First-principles data

At the r²SCAN+rVV10 level, Bi<sub>2</sub>HgO<sub>4</sub> in P2<sub>1</sub>/c, #14 shows a shear modulus μ of 21 GPa and an E of 53 GPa.

At the DFT (r2SCAN) level, Ni<sub>23</sub>Y<sub>6</sub> in R3m, #160 shows a shear modulus μ of 61 GPa and an E of 160 GPa.